Computed values

formula & symmetry & system & method & length of the most stretched Co–N bond at 0% tensile strain [Å] & length of the most stretched Co–N bond at 1% tensile strain [Å] & length of the most stretched Co–N bond at 2.5% tensile strain [Å] & length of the most stretched Co–N bond at 5% tensile strain [Å] & length of the most stretched Co–N bond at 7.5% tensile strain [Å] & length of the most stretched Co–N bond at 10% tensile strain [Å] \\
\hline
titanium mononitride & No. 225 & ordered Co-for-Ti substitution (1 per 8 Ti sites), neutral Ti7CoN8 cell of symmetry Fm-3m, in tension along [100], other stresses relaxed & r²SCAN & 2.159 & 2.185 & 2.226 & 2.295 & 2.365 & 2.436 \\